Simulation summary

Calculations on the band of the symmetric C-H stretch of CH3 bonded to Si (one mode per cell) at the reacting site after the step SiH3CH3(g) → SiH2CH3* + H* (at an adatom and the nearest rest atom (bare Si and bare Si)) on clean Si(111)-2×2 with adatoms (1.5 nm² cell) with r2SCAN+rVV10 (remark: not checked against measurements; this method's intensities are noisy on Si and Ge, and weak ones by twofold or more; the product may have lower forms) yield an IR intensity per cell with the field normal to the surface of 1.5 km/mol.

Calculations on the band of the O-H stretch of weakly hydrogen-bonded OH bonded to Si (one mode per cell) at the reacting site after the step O-H* + SiH2I2 → O-SiH2I* + HI on OH-terminated amorphous SiO₂ (4.1 OH nm⁻²) (1.5 nm² supercell) with PBEsol (remark: not checked against measurements; one small patch, and a learned potential made the glass; the product may have lower forms; rough, from few k-points) yield an infrared intensity per cell, sum of the two in-plane polarizations of 1600 km/mol.